Simulation summary

[r2SCAN and r2SCAN+rVV10] Tl2ZnI4 in P21: optical dielectric constant = 4.96, ε_0 − ε_∞ = 7.21, index of refraction (n) = 2.23, refractive index anisotropy (Δn) = 0.055, sub-bandgap reflectance = 0.144, electronic polarizability α_e = 36.8 Å³ per formula unit
[HSE06] SrCrF4 in I4/mcm: optical dielectric constant = 2.24, index of refraction (n) = 1.50, refractive index anisotropy (Δn) = 0.005, sub-bandgap reflectance = 0.040, electronic polarizability α_e = 6.15 Å³ per formula unit
[r2SCAN+U and HSE06] Ca2Mn3O8 in C2/m: optical dielectric constant = 4.87, ε_0 − ε_∞ = 7.95, index of refraction (n) = 2.21, refractive index anisotropy (Δn) = 0.468, sub-bandgap reflectance = 0.141, electronic polarizability α_e = 20.2 Å³ per formula unit
[r2SCAN+U and HSE06] NiMnTi2O6 in R3: optical dielectric constant = 5.13, ε_0 − ε_∞ = 14.2, index of refraction (n) = 2.27, refractive index anisotropy (Δn) = 0.162, sub-bandgap reflectance = 0.150, electronic polarizability α_e = 14.5 Å³ per formula unit
[r2SCAN+rVV10 and HSE06] K2OsBr6 in I4/mmm (remark: has imaginary modes): optical dielectric constant = 3.94, index of refraction (n) = 1.99, refractive index anisotropy (Δn) = 0.090, sub-bandgap reflectance = 0.109, electronic polarizability α_e = 31.7 Å³ per formula unit, highest polar longitudinal optical phonon frequency = 250 cm^-1
[r2SCAN] LaAsO4 in I41/a: optical dielectric constant = 3.73, ε_0 − ε_∞ = 10.8, index of refraction (n) = 1.93, refractive index anisotropy (Δn) = 0.016, sub-bandgap reflectance = 0.101, electronic polarizability α_e = 9.10 Å³ per formula unit
[r2SCAN and HSE06] henmilite (Ca2Cu[B(OH)4]2(OH)4) in P-1 (remark: has imaginary modes): optical dielectric constant = 2.54, index of refraction (n) = 1.59, refractive index anisotropy (Δn) = 0.044, sub-bandgap reflectance = 0.052, electronic polarizability α_e = 19.6 Å³ per formula unit, highest polar longitudinal optical phonon frequency = 3804 cm^-1; vs experiment: refractive index = 1.615 (henmilite, at 589 nm, greatest principal value)
[HSE06] NaFe(SeO3)2 in Pnma: optical dielectric constant = 3.62, index of refraction (n) = 1.90, refractive index anisotropy (Δn) = 0.144, sub-bandgap reflectance = 0.097, electronic polarizability α_e = 14.9 Å³ per formula unit
[r2SCAN+U and HSE06] MgMnGe2O6 in C2/c: optical dielectric constant = 3.32, ε_0 − ε_∞ = 5.60, index of refraction (n) = 1.82, refractive index anisotropy (Δn) = 0.041, sub-bandgap reflectance = 0.085, electronic polarizability α_e = 11.9 Å³ per formula unit
[r2SCAN and HSE06] PtVO4 in I41md: optical dielectric constant = 8.09, ε_0 − ε_∞ = 17.4, index of refraction (n) = 2.84, refractive index anisotropy (Δn) = 0.220, sub-bandgap reflectance = 0.230, electronic polarizability α_e = 10.4 Å³ per formula unit
[r2SCAN] Ba2Mg2B2TeO10 in Cmce: optical dielectric constant = 3.24, ε_0 − ε_∞ = 7.57, index of refraction (n) = 1.80, refractive index anisotropy (Δn) = 0.048, sub-bandgap reflectance = 0.082, electronic polarizability α_e = 21.3 Å³ per formula unit
[r2SCAN] Ca3(SeO4)(TeO3)2 in P21: optical dielectric constant = 3.18, ε_0 − ε_∞ = 6.21, index of refraction (n) = 1.78, refractive index anisotropy (Δn) = 0.083, sub-bandgap reflectance = 0.079, electronic polarizability α_e = 25.1 Å³ per formula unit